compound	symmetry	case	method	result
W2MoRu	Fm-3m	on the lattice of Nb2MoRu	GGA-PBEsol	D(E) averaged from about 0.2 eV below to about 0.2 eV above E$_{F}$ 1.191 states/eV per atom; Fermi velocity averaged over the Fermi surface 3.608 10⁵ m/s
Nb$_{3}$NiMo$_{4}$	P4/mmm, no. 123	-	GGA-PBEsol	D(E) averaged from about 0.2 eV below to about 0.2 eV above E$_{F}$ 0.782 states/eV per atom; G$_{H}$ 84.45 GPa; VRH Young's modulus 226.2 GPa; elastic modulus C$_{11}$ 376.3 GPa; elastic modulus C$_{12}$ 162.9 GPa; elastic modulus C$_{13}$ 162.5 GPa
AlB2-type yttrium disilicide	-	-	PBEsol+U	D(E) averaged from about 0.2 eV below to about 0.2 eV above E$_{F}$ 0.619 states/eV per atom; Fermi velocity averaged over the Fermi surface 6.531 10⁵ m/s
Zn$_{2}$SeTe	P4/mmm, no. 123	-	MS2	D(E) averaged from about 0.2 eV below to about 0.2 eV above E$_{F}$ 0.365 states/eV per atom; Fermi velocity averaged over the Fermi surface 5.670 10⁵ m/s
HfNbCr$_{4}$	F$\bar{4}$3m, no. 216	biaxially strained by +3% in the (110) plane	r²SCAN	D(E) averaged from about 0.2 eV below to about 0.2 eV above E$_{F}$ 0.599 states/eV per atom; strain energy 24.78 meV atom⁻¹; average in-plane stress (σ$_{xx}$ + σ$_{yy}$)/2 (tensile > 0) 8.883 GPa
Ag$_{3}$CuAl$_{2}$	P3m1, no. 156	-	HSE	D(E) averaged from about 0.2 eV below to about 0.2 eV above E$_{F}$ 0.224 states/eV per atom
MgSc$_{2}$In	Cmcm, no. 63	-	HSEsol	D(E) averaged from about 0.2 eV below to about 0.2 eV above E$_{F}$ 0.515 states/eV per atom
TaV$_{2}$Ga	P4/mmm, no. 123	-	WC	D(E) averaged from about 0.2 eV below to about 0.2 eV above E$_{F}$ 0.767 states/eV per atom; Fermi velocity averaged over the Fermi surface 2.574 10⁵ m/s
LaCuSi$_{3}$	I4mm, no. 107	-	r2SCAN+rVV10	D(E) averaged from about 0.2 eV below to about 0.2 eV above E$_{F}$ 0.378 states/eV per atom
EuAgSn$_{3}$	I4mm, no. 107	-	GGA-PBEsol	D(E) averaged from about 0.2 eV below to about 0.2 eV above E$_{F}$ 0.423 states/eV per atom; DOS spin polarization near E$_{F}$ 33.89 %; largest atomic spin magnetic moment 6.945 Bohr magnetons
Zr$_{2}$AuAg	Pmmm, no. 47	at the lattice parameters of Zr$_{2}$AuZn	r²SCAN	D(E) averaged from about 0.2 eV below to about 0.2 eV above E$_{F}$ 0.898 states/eV per atom; Fermi velocity averaged over the Fermi surface 4.900 10⁵ m/s; orientationally averaged unscreened plasma frequency 6.417 eV; ρ × λ (directional average) 7.515 10⁻¹⁶ Ω m²
AuAg	Pmmn	-	GGA-PBEsol	D(E) averaged from about 0.2 eV below to about 0.2 eV above E$_{F}$ 0.334 states/eV per atom; G$_{H}$ 34.00 GPa; VRH Young's modulus 94.63 GPa; isotropic Poisson ratio (VRH) 0.392; polycrystalline longitudinal sound velocity 3.558 km s⁻¹; polycrystalline transverse sound velocity 1.502 km s⁻¹